Task: estimate the r²SCAN ΔSCF result for an In atom (with a share of the trapped electrons; neighbours O at 2.07, 2.15, 2.19 and 2.30 Å; nearest metal In at 2.96 Å; 1.95 Å from the defect) at an O vacancy (charge 0; the missing O was bonded to 3 In; nearest metals In at 1.9 Å, In at 2.0 Å, In at 3.0 Å, Zn at 3.3 Å and In at 3.6 Å) in amorphous InGaZnO4 of low density (4.75 g/cm³) (remark: not checked against measurements; a learned potential made the glass).
Answer: indium 3d core-level binding energy minus its mean value in the film without defects -0.66 eV